Crystal	System	Functional	Remark	Et − Ev (+2/+1), a-InGaZnO₄ [eV]
Zn_Si near the a-SiO₂/a-InGaZnO₄ interface	d = 1.1 Å from interface 1 into a-SiO₂, local coordination 4 × O	HISS	one site in one model; involves a charge at which the stack's own anions bond to each other; not converged with the cell's size; the same calculation in HSE06 missed its lab check	0.37